1. Cu2HgSiSe2.5S1.5 [No. 31], random alloy: r²SCAN average copper–selenium nearest-neighbour (NN) separation 2.42 Å, average copper–sulfur nearest-neighbour (NN) separation 2.29 Å, average mercury–selenium nearest-neighbour (NN) separation 2.67 Å, average mercury–sulfur nearest-neighbour (NN) separation 2.62 Å, average silicon–selenium nearest-neighbour (NN) separation 2.30 Å, average silicon–sulfur nearest-neighbour (NN) separation 2.16 Å